Mg2YNi, (001) film, about 12 Å thick (on the ordered crystal's own axes), with Zn for the outermost Mg by PBEsol => theoretical energy gap 0.00 eV
monoclinic V₃NbO₁₀ (Pm) by HSE06+D3 => theoretical energy gap 3.08 eV
CaMgRu2O6 (P312) by LDA+SOC (remark: not the ground state) => theoretical energy gap 0.00 eV
orthorhombic ZnPt₅Mn₂ (Pbam), (1 0 0) surface plane, 13.6 Å slab by HSE06 => theoretical energy gap 0.00 eV
tetragonal PdFe₂Ti₃ (P4/mmm), (1 1 0) surface plane, 8.1 Å slab by HSE06 => theoretical energy gap 0.00 eV
tetragonal Cu₃NiSc₄ (P4/mmm), (1 1 0) surface plane, 6.7 Å slab by r2SCAN => theoretical energy gap 0.00 eV
orthorhombic V₃C (Pmmn), (1 0 0) surface plane, 4.1 Å slab by LDA => theoretical energy gap 0.00 eV
hexagonal Zn₆La₂Ge₃ (P6̄2m), (101̄0) surface plane, 13.2 Å slab by HSE06 => theoretical energy gap 0.00 eV